Simulation summary

| formula | symmetry | case | method | remark | result | measured |
|---|---|---|---|---|---|---|
| BaLaGa3O7 | Cmm2 | - | HSE06 | - | theoretical bandgap 5.1 eV | - |
| Mg1 Ni1 O2 | P4/mmm | temperature: 300, grain: 20 | HSE06 | - | proportion of heat-carrying phonon scattering due to 4-phonon interactions at 300 K (Peierls-Boltzmann equation, HSE06 hybrid functional) 7.6 %; phonon mean free path at 50% cumulative lattice thermal conductivity at 300 K (BTE, HSE06) 297.7 nm | - |
| B2 Mg1 O6 Zr1 | R3̄ | temperature: 300 | Boltzmann equation in r²SCAN | - | average lattice thermal conductivity at 300 K from the Boltzmann transport equation with r2SCAN 9.26 W m⁻¹ K⁻¹; smallest principal value of the lattice thermal conductivity tensor at 300 K from the Boltzmann transport equation with r²SCAN 7.89 W m⁻¹ K⁻¹; ratio of maximum to minimum directional lattice thermal conductivity at 300 K from the Boltzmann transport equation with the r2SCAN functional 1.26; mean relative phonon linewidth at 300 K (BTE, r2SCAN) 1.23 %; proportion of κL due to wave-like phonon tunnelling at 300 K (Boltzmann equation, r2SCAN) 3.11 % | - |
| Au5 Ca1 | F4̄3m | (111)-oriented surface | r2SCAN | - | surface energy per unit area 0.8 J m-2 | - |
| P | Cmc21 | - | r²SCAN, on the structure from HSEsol, of the electrons alone, at long wavelengths | - | n (r²SCAN) 2.750; r2SCAN birefringence 0.689 | P (black phosphorus, Cmce): size of the birefringence 0.245 (at 520 nm); P (yellow, I-43m): refractive index 2.1168 |
| vanadium digermanide | P6₂22 | - | r2SCAN | - | net spin moment 0.1 Bohr magnetons per atom | - |
| AlB2-type BaGa₂ | - | (101̄1)-oriented surface | r²SCAN+rVV10 | - | surface energy per unit area 0.8 J m-2 | - |
| Ag1 Nb1 S2 | R3m | carriers: both | HSE06 with spin-orbit coupling where it matters, at 300 K | - | m*_DOS,e (HSE06) 0.89 m_e; valence-band DOS effective mass md* from HSE06 0.96 m_e | - |
| BaPd3Hf4O12 | Im-3 | (100) surface | r²SCAN+rVV10 | - | surface energy per unit area 2.8 J m-2 | - |
| Cr2(SO4)3 | R-3 | - | r²SCAN+U | - | B0 64 GPa | - |
| Cl2 O1 Sb1 | Fddd | (130)-oriented surface | r²SCAN+rVV10 | - | surface energy per unit area 0.2 J m-2 | - |
| Sr21Nd6O26 | I4/mmm | - | r2SCAN | - | formation enthalpy -2.9 eV/atom | - |
| ordered PdAlGe₀.₅Si₀.₅ | Pnma | - | r2SCAN | - | net spin moment 0.0 Bohr magnetons per atom | - |
| Bi2 Ca1 F10 Sr6 | Cmmm | - | r2SCAN | - | mean atomic volume 20 Å^3/atom | - |
| ordered Ba₀.₅Ca₀.₅O₂ | P1̄ | - | PBE0 | - | ε∞ 3.08; minimum optical phonon frequency at q = 0 99 cm-1; frequency of the highest optical mode at the Γ point (LO–TO splitting included) 995 cm-1 | - |
| Cu1 K5 O4 | Cc | - | r²SCAN+U | - | E_hull (compound itself excluded from the hull) 52 meV/atom | - |
| Be1 Si2 Y1 | Cmcm | (111)-oriented surface | r²SCAN+rVV10 | - | work function 4.2 eV | - |
| B4 Nb1 Ni2 Ru1 Ta2 | Pmm2 | (121)-oriented surface, spin polarization neglected | PBEsol | - | surface energy per unit area 3.2 J m-2 | - |
| Al2 Mg1 Mn1 O6 | R3 | temperature: 300 | r²SCAN+U | - | four-phonon scattering fraction for heat-carrying modes at 300 K from the Boltzmann transport equation with r2SCAN+U 2.4 %; r2SCAN+U BTE phonon MFP at 50% thermal conductivity accumulation at 300 K 59.5 nm | - |
| Ba1 I12 Rb12 Sn5 | P3m1 | - | r2SCAN | - | mean atomic volume 47 Å^3/atom | - |
| Ga2 Ge1 Mg1 N4 | Pmn2₁ | temperature: 300, grain: 20 | Boltzmann equation in r²SCAN | - | average lattice thermal conductivity at 300 K from the Boltzmann transport equation with r2SCAN 93.31 W m⁻¹ K⁻¹; smallest principal value of the lattice thermal conductivity tensor at 300 K from the Boltzmann transport equation with r²SCAN 90.03 W m⁻¹ K⁻¹; ratio of maximum to minimum directional lattice thermal conductivity at 300 K from the Boltzmann transport equation with the r2SCAN functional 1.09; mean relative phonon linewidth at 300 K (BTE, r2SCAN) 0.44 %; proportion of κL due to wave-like phonon tunnelling at 300 K (Boltzmann equation, r2SCAN) 0.17 %; average lattice thermal conductivity at 300 K for a grain size of 20 nm (r2SCAN) 9.4 W m⁻¹ K⁻¹ | - |
| Cu1 P1 S1 Si1 | R3m | (0001)-oriented surface | r²SCAN+rVV10 | may be polar | surface energy per unit area 0.8 J m-2 | - |
| Li19Cu2Zn3Si8 | P-6m2 | - | r2SCAN | - | net spin moment 0.0 Bohr magnetons per atom | - |
| F6 Sn1 Tl1 | R3̄ | - | r2SCAN | - | B0 15 GPa | - |